When Co1 Mn2 [I4_1/amd, No. 141] is calculated with MEAM (force field) (remark: not the ground state), the B0 is 161 GPa.
When a neutral vacancy on the Zr sublattice in Hf3 N8 Ta1 Zr3 [R-3m, No. 166] (pure-element reservoirs, 30-atom supercell) is calculated with HSE06 hybrid DFT (remark: doubtful: it includes the strain energy of another functional's geometry), the E_form is 3.07 eV.
When a neutral vacancy on the Au sublattice (12-fold site) in Au3 Sn2 Sr1 [P-1, No. 2] (24 atoms per supercell) is calculated with DFT (PBEsol), the mean density of states in a window of roughly ±0.4 eV centred on EF is 0.352 states/eV per atom.
When substitutional Ag on the Au site in Au1 V5 [Cmmm, No. 65] (1 of 4 replaced) is calculated with DFT-LDA (remark: doubtful: it includes the strain energy of another functional's geometry), the energy of substitution is 1.11 eV.
When ordered Ba0.5Sr0.5AgAs0.5Sb0.5 [Imm2, No. 44] is calculated with r2SCAN meta-GGA, the mean atomic volume is 28.4 Å³ per atom.
When Cs1 I3 Yb1 [Pnma, No. 62] is calculated with r²SCAN+rVV10 (remark: doubtful: it includes the strain energy of another functional's geometry), the E_f is -2.02 eV/atom.
When Pd7 Ti1 [I4/mmm, No. 139] is calculated with r2SCAN meta-GGA, the mean atomic volume is 14.9 Å³ per atom.
We ran vdW-DF3-opt2 on Ti2NbC2N [I4mm] (remark: doubtful: it includes the strain energy of another functional's geometry) and found that its E_f is -1.20 eV/atom.
We ran DFT (PBEsol) on substitutional S on the As site in Al3 As2 Cu1 Se2 [P-4m2, No. 115] (1 of 8 replaced) and found that its energy of substitution is 0.22 eV.
When a Mo1 V1(001) slab [Fd-3m, No. 227] (10.6 Å thick film) is calculated with DFT (PBEsol) (remark: doubtful), the magnetic moment is 0.29 μB/atom.
We ran r2SCAN meta-GGA on an Ag1 Zn1 Zr4(110) slab [P4/mmm, No. 123] (9.2 Å thick film) and found that its mean density of states in a window of roughly ±0.2 eV centred on EF is 1.084 states/eV per atom.
When a melilite-type Be2Y2SiO7(100) slab (3.6 Å thick film) is calculated with HSE06 hybrid DFT, the calculated Eg^dir is 5.293 eV.
When Ca1 La4 Mg1 Zn6 [I4/mmm, No. 139] is calculated with PET-OMat-S (machine-learned potential), the mean atomic volume is 25.2 Å³ per atom.
When substitutional vanadium on the Ti site in O9 Ru1 Sr3 Ti2 [Cmmm, No. 65] (1 of 4 replaced) is calculated with DFT (PBEsol), the mean density of states in a window of roughly ±0.4 eV centred on EF is 0.234 states/eV per atom, the spin polarization ratio near the Fermi energy is -6.64 %, the total magnetic moment per cell is 0.998 μB and the largest local magnetic moment (spin contribution) is 0.315 μB.
When substitutional Co on the Ni site in B1 Nb1 Ni1 [P-62m, No. 189] (1 of 9 replaced) is calculated with r²SCAN+rVV10, the mean density of states in a window of roughly ±0.4 eV centred on EF is 0.495 states/eV per atom, the spin polarization ratio near the Fermi energy is -3.20 %, the total magnetic moment per cell is 1.623 μB and the largest local magnetic moment (spin contribution) is 1.332 μB.
We ran r2SCAN meta-GGA on substitutional La on the Ba site in Ba1 Ge1 O4 Sr1 [P2_1/m, No. 11] (doped with 25% lanthanum) (remark: doubtful: the cells may differ in a second way, such as a distortion that only some of them made, so their differences needn't come from the stated change) and found that its relative variation of the volume per atom is 0.840 %.
When ordered K0.5Rb2.5AuBr2 [C2/m, No. 12] is calculated with DFT (PBEsol), the E_f is -1.25 eV/atom.
We ran HSEsol on a Ti1 V5(110) slab [C2/m, No. 12] (10.9 Å thick film) and found that its calculated bandgap is 0.00 eV.
We ran r2SCAN meta-GGA on a neutral vacancy on the Nb sublattice in Mo1 Nb1 Se2 Te2 [P-6m2, No. 187] (24 atoms per supercell) and found that its mean density of states in a window of roughly ±0.4 eV centred on EF is 0.496 states/eV per atom.
We ran HISS on ordered Ba0.5Ca0.5S [P6_3/mmc, No. 194] and found that its calculated Eg^dir is 4.088 eV.
We ran r2SCAN meta-GGA on a Mo1 O6 Ta2(001) slab [P4_2/mnm, No. 136] (4.3 Å thick film) and found that its mean nearest-neighbour distance is 1.957 Å, its slab thickness between the outermost nuclei is 2.646 Å and its shortest interatomic distance d_min is 1.954 Å.
When a neutral native Bi interstitial in Bi2 Pd1 Y6 [P31m, No. 157] (27 atoms per supercell) is calculated with r²SCAN-L (remark: doubtful: a label or description may not fit the structure that was computed), the mean density of states in a window of roughly ±0.4 eV centred on EF is 1.077 states/eV per atom.
We ran r²SCAN+D3(BJ) on the (100) surface of MgSc2Au2 [P4/mbm] (19.1 Å film) and found that its γ_surf is 1.81 J/m2.
When an Al2 Mo1 O6(001) slab [P4_2/mnm, No. 136] (12.9 Å thick film) is calculated with HSE06 hybrid DFT, the calculated bandgap is 2.70 eV.